Simulation summary

When Al2SrBaSi2 (space group #164) is calculated with r2SCAN, the optical absorption per unit volume of a small spherical particle in water between 400 and 700 nm is 10 μm²/μm³ and the optical absorption per unit volume of a small spherical particle in water between 700 and 1350 nm is 11 μm²/μm³. When IrWB4 (space group #187) is calculated with r2SCAN, the optical absorption per unit volume of a small spherical particle in water between 400 and 700 nm is 9.9 μm²/μm³ and the optical absorption per unit volume of a small spherical particle in water between 700 and 1350 nm is 7.6 μm²/μm³. We ran r2SCAN on Au4AgCu2 (space group #55) and found that its optical absorption per unit volume of a small spherical particle in water between 400 and 700 nm is 26 μm²/μm³ and its optical absorption per unit volume of a small spherical particle in water between 700 and 1350 nm is 2.7 μm²/μm³. When Pt3Pd6CaSr2 (space group #166) is calculated with r2SCAN, the optical absorption per unit volume of a small spherical particle in water between 400 and 700 nm is 19 μm²/μm³ and the optical absorption per unit volume of a small spherical particle in water between 700 and 1350 nm is 4.8 μm²/μm³.